Computed values

* Si3Ge5 (Pm, No. 6), (010) plane strained biaxially by -1%: PET-MAD-S 1.6 (machine-learned potential) cell volume per atom 21.5 Å³/atom